DFT results

Task: estimate the DFT-r2SCAN result for ordered Sc₀.₅Ga₀.₅N (space group R3̄m) (uniaxial strain ε = +2% along [0001]) (remark: doubtful: the pseudopotential, basis or grid may have caused an error).
Answer: softest optical mode frequency at q = 0 (negative if unstable) 110.5 1/cm